First-principles data

1. ruthenium (P63/mmc), C-O pair (interstitial C and interstitial O), pair at 2.19 Å in a cell of 96 lattice sites, bridged by 3 host atoms, 6 Ru in the first shell of C, 4 in that of O: r2SCAN change in the relaxation volume on pairing 0.4 Å³, largest displacement of a host atom 0.42 Å, Bader charge of C -0.77 e, shortest C-Ru distance 1.91 Å, Bader charge of O -0.94 e, shortest O-Ru distance 1.82 Å
2. Mo (Im-3m), Cl-N pair (Cl on Mo's site and interstitial N), 108-site supercell, 2.41 Å apart, sharing no host neighbours, N beside 5 Mo: r2SCAN change in the relaxation volume on pairing -1.8 Å³, largest displacement of a host atom 0.27 Å, Bader charge of Cl -0.78 e, shortest Cl-Mo distance 2.36 Å, displacement of Cl off the lattice site 0.97 Å, Bader charge of N -1.39 e
3. NiSi (Pnma), C-N pair (C off-centre on a vacant Ni site and N off-centre on a vacant Ni site), MnP type structure, 96-site supercell, 2.80 Å apart, on lattice sites 2.65 Å apart, sharing no host neighbours, C beside 4 Si, N beside 3 Si and 1 Ni: r2SCAN change in the relaxation volume on pairing -1.8 Å³, largest displacement of a host atom 0.75 Å, Bader charge of C -2.64 e, shortest C-Si distance 1.85 Å, displacement of C off the lattice site 0.97 Å, Bader charge of N -2.19 e
4. ruthenium aluminide (Pm-3m), F-O pair (F off-centre on a vacant Ru site and interstitial O), CsCl type structure, 108-site supercell, 2.90 Å apart, sharing no host neighbours, F beside 2 Al, O beside 2 Al: r2SCAN change in the relaxation volume on pairing -1.3 Å³, largest displacement of a host atom 0.29 Å, Bader charge of F -0.92 e, shortest F-Al distance 1.99 Å, displacement of F off the lattice site 0.88 Å, Bader charge of O -1.43 e